Q: What does r2SCAN give for Mg on B's site in cubic BAs (F-43m) (charge -1)?
A: The separation between the magnesium atom and each of its 4 nearest arsenic atoms is 2.35 Å and the stretching force constant between magnesium and each of its 4 nearest arsenic atoms is 10.8 eV/Å².